First-principles data

Formula & Space group & Method & Mean atomic volume [Å³ per atom] \\
\hline
orthorhombic Nb-Rh compound Nb$_2$Rh & Fmmm, #69 & rev-vdW-DF2 & 16.7 \\
tetragonal Ti$_2$Ru$_2$CoCuAl$_2$ & I$\bar{4}$, #82 & r2SCAN meta-GGA & 13.3 \\